| formula | case | theory | remark | EB(C 1s) (adsorbate-free surface E_vac = 0, calibrated to one experimental line) [eV] |
|---|---|---|---|---|
| dehydrated amorphous SiO2 with strained, exposed Si sites and 1.4 free OH/nm² | C atom (bonded to 3 H and C) of intact adsorbed HexSH, coverage 0.69 per nm² | HSE06 ΔSCF on r2SCAN+rVV10 geometries | its lab check passed, but had no case like this; one small patch, and a learned potential made the glass; the surface is metastable, as it has a lower form | 289.90 |